Simulation summary

## ordered In0.25Ga0.75Te0.75S0.25 in P3m1
HSE06+D3 results
volume: 30 Å³/atom

## rhombohedral graphite (C) in R-3m, -3.6% biaxial strain in the (0001) plane, other dimensions held
r2SCAN+rVV10 results
mean distance to the closest neighbouring atom: 1.368 Å
smallest first-neighbour distance of carbon: 1.368 Å
longest C–X distance (X = first-shell neighbor): 1.368 Å

## intermetallic MgCuGa in P-62m, fixed MgCuAl cell
DFT-HSE06 results
calculated E_gap: 0.0 eV

## CuHg2S4Sb in I-42m
DFT-HSE06 results
remark: without LO-TO splitting
maximum zone-center phonon frequency (no LO-TO splitting): 274 cm^-1

## As2BiSb in R3m, uniaxial strain ε = -0.5% along [1-100]
HSEsol results
calculated E_gap: 0.0 eV

## RbTcF6 (rubidium technetium fluoride) in Fm-3m, +2% (110) biaxial strain
DFT-PBEsol results
lowest zone-center optical phonon frequency (negative if imaginary): 11.93 cm^-1

## AsCTi2 in P63/mmc
MS-PBEl results
near-Fermi-level density of states (DOS, window half-width ≈ 0.2 eV): 0.587 states/eV per atom

## CNVW3 in Imm2, +1.5% (010) biaxial strain
optB86b-vdW results
near-Fermi-level density of states (DOS, window half-width ≈ 0.2 eV): 0.421 states/eV per atom

## MoCl6 (molybdenum chloride) in P-31m, under 2 GPa pressure
HSE06+D3 results
calculated E_gap: 1.8 eV

## C2NV3 in Immm
MS-PBEl results
remark: doubtful: it includes the strain energy of another functional's geometry
ΔHf: -0.6 eV/atom

## ordered Hf0.25Zr0.75S0.25Te1.75 in P3m1
DFT-HSE06 results
near-Fermi-level density of states (DOS, window half-width ≈ 0.4 eV): 0.170 states/eV per atom

## PSiTa in P4/nmm
DFT-r2SCAN results
remark: without LO-TO splitting
maximum zone-center phonon frequency (no LO-TO splitting): 463 cm^-1

## intermetallic Au3Zn2Al in Cmmm, under 5 GPa pressure
DFT-r2SCAN results
volume: 15 Å³/atom

## SrAlF6 (strontium aluminum fluoride) in Fm-3m, fixed CaAlF6 cell
DFT-HSE06 results
near-Fermi-level density of states (DOS, window half-width ≈ 0.2 eV): 1.311 states/eV per atom

## PtS2Se2Sn in C2/m
HISS+SOC results
calculated minimum direct energy gap: 1.986 eV

## spinel Ga2O4Zn in Fd-3m
vdW-DF-C09 results
ΔHf: -2.0 eV/atom

## RbLiBr2 in Immm, at 4.5 GPa
r2SCAN+D3(BJ)-ATM results
remark: without LO-TO splitting
maximum zone-center phonon frequency (no LO-TO splitting): 455 cm^-1

## intermetallic ZrMoCo4 in F-43m
DFT-HSE06 results
volume: 12 Å³/atom

## ordered Sn0.75Ge0.25S1.5Se0.5 in P3m1
r2SCAN+rVV10 results
remark: without LO-TO splitting
maximum zone-center phonon frequency (no LO-TO splitting): 364 cm^-1

## ordered MgS0.25Te0.75 in Pmm2
DFT-PBEsol results
low-frequency dielectric constant: 8

## ordered SnS0.25Se0.5Te0.25 in P2/m
SevenNet-0 (machine-learned potential) results
G_VRH: 17.32 GPa
aggregate Young's modulus Y (VRH): 45.25 GPa
Hill-averaged Poisson ratio: 0.306
aggregate compressional wave velocity VP: 3.278 km s⁻¹
transverse acoustic velocity vT in polycrystalline form: 1.731 km s⁻¹
Debye temperature derived from elastic moduli: 188.7 K

## ordered MgAu2Se1.5S2.5 in P1
DFT-HSE06 results
volume: 20 Å³/atom

## AsS2Tl in R3m
DFT-r2SCAN results
calculated E_gap: 1.0 eV
measured: AsS2Tl (lorandite, P21/c): band gap = 1.8 eV

## ordered Mg0.2Zn0.8Se0.6Te0.4 in R3m, +1% (0001) biaxial strain
DFT-HSE06 results
volume: 27 Å³/atom

## Y2LuAlO (yttrium lutetium aluminum oxide) in P4/mmm, under 10 GPa pressure
MS0 results
near-Fermi-level density of states (DOS, window half-width ≈ 0.2 eV): 0.521 states/eV per atom

## HKS in P21/m
HSEsol results
calculated minimum direct energy gap: 4.372 eV

## As4CdGeIn2 in I-42m
DFT-PBEsol results
lowest zone-center optical phonon frequency (negative if imaginary): 44.96 cm^-1
directionally averaged lattice thermal conductivity κL at room temperature: 9.134 W/(m·K)
κL perpendicular to c at room temperature: 9.277 W/(m·K)
c-axis lattice thermal conductivity at room temperature: 8.848 W/(m·K)
average κL at room temperature (isotopically pure): 9.213 W/(m·K)

## ordered Cs2Si0.5Ge0.5S3 in Cm, under 4 GPa pressure
DFT-HSE06 results
longest Ge–X distance (X = first-shell neighbor): 2.275 Å
volumetric change: -16.59 %

## ZrTiHfN3 (zirconium titanium hafnium nitride) in Imm2
TM results
volume: 11 Å³/atom

## intermetallic Ba6Cu2AuBi3 in Immm
DFT-HSE06 results
calculated E_gap: 0.4 eV

## ordered Hf0.5Zr0.5Pd2 in F-43m
HSEsol results
near-Fermi-level density of states (DOS, window half-width ≈ 0.2 eV): 0.572 states/eV per atom

## intermetallic ZnPt2Ga in I4/mmm
MS2 results
near-Fermi-level density of states (DOS, window half-width ≈ 0.2 eV): 0.218 states/eV per atom
Fermi-surface average of vF: 10.90 10⁵ m/s